First-principles data

Within PBEsol, Zr₂AgCu (P4mm, No. 99) is found to have a lowest optical phonon at the zone centre (negative if imaginary) of 124.8 cm⁻¹, a resistivity from phonons at 300 K (in the basal plane) of 15.77 μΩ cm, a resistivity from phonons at 300 K (along c) of 17.55 μΩ cm, an electron-phonon coupling constant λ of 0.320 and an electrons' mean free path at 300 K of 7.716 nm.